crystal, symmetry, system, theory, remark, result
monoclinic Pb₇S₃SeTe₃, "Cm, No. 8", "Bi at the Pb position (site 4 of 7), 1-in-21 replacement", N12, -, computed largest Eg near the Fermi energy 0.312 eV; computed energy gap between occupied and unoccupied states 0.000 eV
tetragonal BSiGeAs, "P-4, No. 81", -, GGA-PBEsol, -, ΔHf 0.01 eV per atom
orthorhombic BeSiP₂, "Pmn2₁, No. 31", -, HSE, -, CBM effective mass 0.33 m₀
monoclinic TiMoSeTe₃, "C2/m, No. 12", "two-dimensional crystal, N = 2 layers", rVV10, -, vacuum work function 5.33 eV
skutterudite IrP3, Im-3, -, GGA-PBEsol, -, computed energy gap between occupied and unoccupied states 0.056 eV
tetragonal LaRuGe, "P4/nmm, No. 129", "(100)-oriented surface, film 8.6 angstroms in thickness", HSE, -, vacuum work function 3.29 eV
orthorhombic Fe₂Pt₃, "Fdd2, No. 43", -, BLYP, -, "near-Fermi-level density of states (DOS, window half-width ≈ 0.2 eV) 0.783 states/eV per atom; spin polarization around the Fermi energy -59.80 %; max. atomic spin moment ms 2.967 μ_B"
monoclinic In₂AlGa₂As₄Sb, "Cm, No. 8", -, r²SCAN, -, direction-averaged hole mass mh (harmonic mean) 0.102 m₀; formation energy referenced to the Imm2 phases of In₂Ga₃As₄Sb and In₂Al₃As₄Sb -2.34 meV atom⁻¹
orthorhombic Sc₄AsSb₃, "Cmmm, No. 65", "neutral Sc-site vacancy (next to 2 As and 4 Sb), 32-atom simulation cell, with respect to the elemental phases", HSE, doubtful: it includes the strain energy of another functional's geometry, formation enthalpy 4.57 eV
trigonal BaRhO₆I, "P312, No. 149", "neutral interstitial Rh, supercell of 27 atoms", r²SCAN, -, greatest distance moved by any host atom 1.280 angstrom
BaSr3O8, Pmm2, -, SevenNet-0 (machine-learned potential), -, atomic volume 19.1 Å³/atom
monoclinic Co₃Ag₂Al, "C2/m, No. 12", -, PBEsol+SOC, -, "near-Fermi-level density of states (DOS, window half-width ≈ 0.2 eV) 0.865 states/eV per atom; max. atomic spin moment ms 1.693 μ_B; highest atom-resolved orbital moment mL in absolute value 0.089 μ_B"
rhombohedral Zr₃NbSe₈, "R-3m, No. 166", -, r²SCAN+D3(BJ), -, "near-Fermi-level density of states (DOS, window half-width ≈ 0.4 eV) 0.333 states/eV per atom"
Ru2PtNiAl4, P4/mmm, "(110) surface, 8.5 Å film", r²SCAN, -, "near-Fermi-level density of states (DOS, window half-width ≈ 0.2 eV) 0.412 states/eV per atom"
Sn2TiO4, P42/mbc, "Zr substituting for Sn, 1 in 8", DD-RSH-CAM, -, computed energy gap between occupied and unoccupied states 1.736 eV; cell spin magnetic moment 2 μ_B; max. atomic spin moment ms 0.456 μ_B
tetragonal MgIrZn, "I4mm, No. 107", "(110)-oriented surface, film 13.3 angstroms in thickness", GGA-PBEsol, -, "near-Fermi-level density of states (DOS, window half-width ≈ 0.2 eV) 0.427 states/eV per atom"